First-principles data

Task: estimate the r2SCAN+rVV10 result for KBa4Bi3O in I4/mcm.
Answer: bulk modulus K 27 GPa